{"formula": "Pt₂NiGa", "sg": "P4/mmm", "case": "palladium at the platinum position, 1-in-16 replacement", "xc": "r2SCAN", "substitution energy [eV]": -0.47}
{"formula": "Ni₅Co₂Cu₄", "sg": "Cm", "xc": "MACE-MPA-0 (machine-learned potential)", "heat of formation [eV/atom]": 0.06}
{"formula": "In₃NPAs", "sg": "Cm", "case": "neutral arsenic self-interstitial, 36 atoms per supercell", "xc": "PBEsol", "displacement d_max of the most displaced host atom [Å]": 1.024}
{"formula": "Nb₂Ti₃C₅ (1 1 0)", "sg": "C2/m", "case": "slab thickness = 8.7 Å", "xc": "r2SCAN+D3(BJ)-ATM", "work function [eV]": 3.48}
{"formula": "InAg₆Ga", "sg": "P4/mmm", "xc": "PET-MAD-S 1.6 (machine-learned potential)", "volume per atom [Å^3/atom]": 17.7}
{"formula": "Rb2KInF6", "sg": "I4/m", "case": "Sc substituting for In, 1 in 4", "xc": "HSE06", "length of lattice vector a [Å]": 6.408, "c lattice constant [Å]": 9.287, "mean distance between the dopant and its 6 nearest neighbours [Å]": 2.024, "ΔV_atom/V_atom [%]": -0.661}
{"formula": "Zr₄GaB", "sg": "P4/mcc", "xc": "r2SCAN", "length of lattice vector a [Å]": 6.405, "c lattice constant [Å]": 5.398, "ρ [g/cc]": 6.682, "nearest-neighbor distance averaged over all atoms [Å]": 2.646, "mean B–neighbor distance (10 nearest neighbors) [Å]": 2.648}
{"formula": "TiSn4S2Se8", "sg": "P3m1", "xc": "r2SCAN0", "computed width of the largest electronic gap close to EF [eV]": 1.640, "computed occupied-unoccupied gap [eV]": 1.640}
{"formula": "InGaAl₃Sb₅", "sg": "Imm2", "xc": "r2SCAN", "length of lattice vector a [Å]": 4.415, "lattice constant b [Å]": 4.416, "c lattice constant [Å]": 31.20}
{"formula": "D022 NbAl₃", "sg": "I4/mmm", "case": "rhodium at the niobium position, 1-in-9 replacement", "xc": "HSE06", "substitution energy [eV]": 0.25}
{"formula": "La₂Pd₄InAl₃", "sg": "C222", "case": "zinc at the aluminum position (5-fold site), 1-in-9 replacement", "xc": "r2SCAN", "substitution energy [eV]": 0.58}
{"formula": "ScCo₄Sb₂", "sg": "P4₂/mnm", "case": "niobium at the scandium position, 1-in-4 replacement", "xc": "PBEsol", "substitution energy [eV]": 1.83}
{"formula": "Pt₄AgPdGe₂", "sg": "Cm", "xc": "HISS+SOC", "average DOS within approximately ±0.4 eV of the Fermi level [states/eV per atom]": 0.258}
{"formula": "Nb2VSi2", "sg": "P4/mbm", "case": "(101) surface, 12.4 Å film", "xc": "BEEF-vdW", "work function [eV]": 4.18}
{"formula": "Sn₃GeSSe₇", "sg": "P3m1", "case": "arsenic at the selenium position (site 6 of 7), 1-in-21 replacement", "xc": "HSE06+D3(BJ)", "remark": "doubtful: it includes the strain energy of another functional's geometry", "substitution energy [eV]": 1.97}
{"formula": "Cd₂HgSSe₂ (0 1 0)", "sg": "Cmc2₁", "case": "slab thickness = 3.7 Å", "xc": "PBEsol", "CBM depth below vacuum [eV]": 4.06}
{"formula": "CrI₃", "sg": "P3̄1m", "case": "neutral vacant chromium site, supercell of 24 atoms, under chromium-rich conditions", "xc": "rVV10", "defect formation energy [eV]": 2.62}
{"formula": "MgCu₂SiS₄", "sg": "Pmn2₁", "xc": "HISS", "computed width of the largest electronic gap close to EF [eV]": 3.744, "computed occupied-unoccupied gap [eV]": 3.744, "measured": "band gap 3.2 eV (orthorhombic)"}
{"formula": "TiTa₅Pt₂", "sg": "P4̄m2", "case": "neutral hydrogen in an interstitial position, 32 atoms per supercell", "xc": "HSE06", "average DOS within approximately ±0.4 eV of the Fermi level [states/eV per atom]": 0.617}
{"formula": "δ-WC", "case": "titanium at the tungsten position, 1-in-18 replacement", "xc": "PBEsol", "average DOS within approximately ±0.4 eV of the Fermi level [states/eV per atom]": 0.258}
{"formula": "V₂MoSi (1 1 0)", "sg": "Ama2", "case": "slab thickness = 3.8 Å", "xc": "HSE06", "work function [eV]": 4.03}
{"formula": "Zr₂AuGe₂ (1 0 0)", "sg": "P4/mbm", "case": "slab thickness = 10.2 Å", "xc": "HSE06", "remark": "doubtful: it includes the strain energy of another functional's geometry", "surface formation energy [J/m²]": 1.70}
{"formula": "MAX-phase Ta₂GaC", "case": "sulfur at the carbon position, 1-in-8 replacement", "xc": "PBEsol", "remark": "doubtful", "substitution energy [eV]": 2.27}
{"formula": "La₂GaAl₂Si₃", "sg": "Pm", "xc": "PET-MAD-S 1.6 (machine-learned potential)", "transverse sound velocity vt of the polycrystalline aggregate [km/s]": 3.026, "Debye characteristic temperature from elastic data [K]": 363.2}
{"formula": "Y₄As₂SbBi", "sg": "P2/m", "xc": "r2SCAN", "average DOS within approximately ±0.4 eV of the Fermi level [states/eV per atom]": 0.133}
{"formula": "Mg2RuCoSb2", "sg": "C2/c", "xc": "PBEsol+DMFT", "long-time d-shell moment in the paramagnet (maximum over sites) [μB]": 0.398, "max. instantaneous d moment [μB]": 1.398}
{"formula": "MnPdS2", "sg": "R-3m", "case": "(10-10) surface, 3.6 Å film", "xc": "PBEsol+DMFT", "computed VBM–CBM gap [eV]": 0.00}
{"formula": "YbRu₂P₂", "sg": "I4/mmm", "case": "neutral vacant ytterbium site, 25-site supercell, all Δμ = 0 relative to the elemental phases", "xc": "r2SCAN", "remark": "doubtful", "defect formation energy [eV]": 3.41}
{"formula": "wolframite InTaO4", "sg": "P2/c", "xc": "PBEsol", "G_VRH [GPa]": 71.50, "E_Hill [GPa]": 189.6, "Poisson's ratio (Voigt–Reuss–Hill average)": 0.326, "polycrystalline longitudinal elastic wave velocity vl [km/s]": 5.798, "transverse sound velocity vt of the polycrystalline aggregate [km/s]": 2.949, "Debye characteristic temperature from elastic data [K]": 428.4}
{"formula": "Pb2SnSTe2", "sg": "P3m1", "case": "Sb substituting for Pb (next to 6 Te), 1 in 8", "xc": "HSE06", "computed width of the largest electronic gap close to EF [eV]": 0.810, "computed occupied-unoccupied gap [eV]": 0.000}
{"formula": "chalcopyrite CuGaSe₂", "sg": "I4̄2d", "case": "sodium at the gallium position, 1-in-10 replacement", "xc": "PBEsol", "computed width of the largest electronic gap close to EF [eV]": 0.247, "computed occupied-unoccupied gap [eV]": 0.000, "measured": "undoped CuGaSe2 (I-42d): band gap 1.68 eV (bulk)"}
{"formula": "Ca₂Pd₂Ag (1 0 0)", "sg": "Immm", "case": "slab thickness = 4.5 Å", "xc": "PBEsol", "work function [eV]": 3.46}